DFT results

## rutile VO2 (P42/mnm), (100) surface, 11.3 Å film
PBEsol results
average DOS within approximately ±0.2 eV of the Fermi level: 0.473 states/eV per atom
spin polarization ratio near the Fermi energy: 81.44 %
highest spin moment of any atom: 0.913 μ_B

## PdRu3 (Pm-3m), (111) surface, 8.7 Å film
PBEsol results
average DOS within approximately ±0.2 eV of the Fermi level: 1.523 states/eV per atom

## γ''-Ni3Nb (I4/mmm)
r2SCAN results
average DOS within approximately ±0.2 eV of the Fermi level: 0.407 states/eV per atom
average vF: 4.143 10⁵ m/s

## Co1 Ge1 Pt1 Si1 (Pmn21, orthorhombic), (100) surface, 5.2 Å thick film
r2SCAN results
average DOS within approximately ±0.2 eV of the Fermi level: 0.565 states/eV per atom